formula	case	theory	remark	result
amorphous SiO2 after drying, with 1.4 free OH/nm² and exposed, strained Si centers	surface O atom (bonded to 2 Si, and to Zr of the adsorbate; 0.6 Å below the adsorbate-free surface's top heavy atom) beside intact adsorbed Zr(NEtMe)4, at a coverage of 0.69/nm²	HSE06 ΔSCF on r2SCAN+rVV10 geometries	its lab check passed, but had no case like this; one small patch, and a learned potential made the glass; the surface is metastable, as it has a lower form; at best metastable, as a reacted form is lower	O 1s binding energy (referenced to the vacuum level of the adsorbate-free surface, calibrated to one measured line) 537.02 eV; O 1s CLS relative to the substrate component -1.14 eV
aminated monoclinic HfO2(001), with 3.8 bridging NH2 and 3.8 bridging OH per nm²	surface O atom (bonded to 2 Hf, and to B of the adsorbate; 0.2 Å below the adsorbate-free surface's top heavy atom) beside intact adsorbed BCl3, coverage 0.95 per nm²	PBEsol ΔSCF on r2SCAN+rVV10 geometries	its lab check passed, but had no case like this; the surface is metastable, as it has a lower form	O 1s binding energy (referenced to the vacuum level of the adsorbate-free surface, calibrated to one measured line) 535.80 eV; O 1s CLS relative to the substrate component 0.99 eV
hydroxylated bixbyite In2O3(111) surface with 3.4 bridging OH groups per nm²	surface O atom (bonded to H and In, and to Zn of the adsorbate; 0.8 Å above the adsorbate-free surface's top heavy atom) beside the adsorbed product of the step O-ZnEt* + H2O → O-Zn(OH)* + C2H6 (earlier: ZnEt2 binds at O-H and loses Et as C2H6), at a coverage of 0.56/nm²	PBEsol ΔSCF on r2SCAN+rVV10 geometries	its lab check passed, but had no case like this; the product may have lower forms	O 1s binding energy (referenced to the vacuum level of the adsorbate-free surface, calibrated to one measured line) 536.23 eV; O 1s CLS relative to the substrate component 2.17 eV
wurtzite (B4) ZnO with a bare (10-10) surface	O atom (in C9H21O3Ti; bonded to C and Ti, and to Zn of the surface; one of 2 alike) of the adsorbed product of the step Ti(OiPr)4 → Ti(OiPr)3* + OiPr*, at a coverage of 0.75/nm²	HSE06 ΔSCF on r2SCAN+rVV10 geometries	its lab check passed, but had no case like this; the product may have lower forms	O 1s binding energy (referenced to the vacuum level of the adsorbate-free surface, calibrated to one measured line) 536.50 eV; O 1s CLS relative to the substrate component 1.12 eV
a-Al2O3 (7.2 OH/nm²)	surface O atom (bonded to 2 Al; accepting an H bond from N; 2.3 Å below the adsorbate-free surface's top heavy atom) beside reacted Zr(NEtMe)4 (turned into C12H33N4Zr (with H from the slab, on O)), at a coverage of 0.45/nm²	PBEsol ΔSCF on r2SCAN+rVV10 geometries	its lab check passed, but had no case like this; one small patch, and a learned potential made the glass; the surface is metastable, as it has a lower form; other products may be lower	O 1s binding energy (referenced to the vacuum level of the adsorbate-free surface, calibrated to one measured line) 535.37 eV; O 1s CLS relative to the substrate component -0.67 eV
hexagonal La2O3(0001) hydroxylated to 10.0 OH groups/nm²	surface O atom (bonded to 3 La, and to Al of the adsorbate; 0.7 Å below the adsorbate-free surface's top heavy atom) beside the adsorbed product of the step O-H* + AlMe2(OiPr) → O-AlMe(OiPr)* + CH4, at a coverage of 0.83/nm²	r2SCAN ΔSCF on r2SCAN+rVV10 geometries	its lab check passed, but had no case like this; one of several forms of this termination; the surface is metastable, as it has a lower form; the product may have lower forms; a little less sure, as it converged slowly	O 1s binding energy (referenced to the vacuum level of the adsorbate-free surface, calibrated to one measured line) 532.82 eV
clean monoclinic ZrO2(001) slab	surface O atom (bonded to H and 2 Zr; donating an H bond to O; 0.1 Å above the adsorbate-free surface's top heavy atom) beside reacted EtOH (split into C2H5O (on Zr) and H (on O)), at a coverage of 0.93/nm²	HSE06 ΔSCF on r2SCAN+rVV10 geometries	its lab check passed, but had no case like this; the surface is metastable, as it has a lower form; other products may be lower	O 1s binding energy (referenced to the vacuum level of the adsorbate-free surface, calibrated to one measured line) 537.08 eV; O 1s CLS relative to the substrate component 1.40 eV
hydroxylated (001) surface of anatase TiO2 with 4.7 terminal OH groups per nm²	surface O atom (bonded to Ti, and to Ti of the adsorbate; 0.4 Å below the adsorbate-free surface's top heavy atom) beside the adsorbed product of the step O-H* + TiI4 → O-TiI3* + HI, at a coverage of 0.78/nm²	r2SCAN ΔSCF on r2SCAN+rVV10 geometries	its lab check passed, but had no case like this; the real surface's full reconstruction is left out; the product may have lower forms	O 1s binding energy (referenced to the vacuum level of the adsorbate-free surface, calibrated to one measured line) 535.55 eV; O 1s CLS relative to the substrate component -0.10 eV; initial-state term of ΔEB(O 1s) relative to the substrate line -0.14 eV; final-state contribution to the O 1s core-level shift relative to the substrate peak 0.04 eV
pristine (010) facet of β-phase Ga2O3	surface O atom (bonded to 2 Ga, and to Mo of the adsorbate; 0.2 Å below the adsorbate-free surface's top heavy atom) beside reacted MoF6 (split into F4Mo (on Ga and O) and 2 × F (on Ga)), at a coverage of 0.73/nm²	HSE06 ΔSCF on r2SCAN+rVV10 geometries	its lab check passed, but had no case like this; the surface is metastable, as it has a lower form; other products may be lower; less sure, as electrons probably drifted into a level that the hole pulls down	O 1s binding energy (referenced to the vacuum level of the adsorbate-free surface, calibrated to one measured line) 537.84 eV; O 1s CLS relative to the substrate component 1.55 eV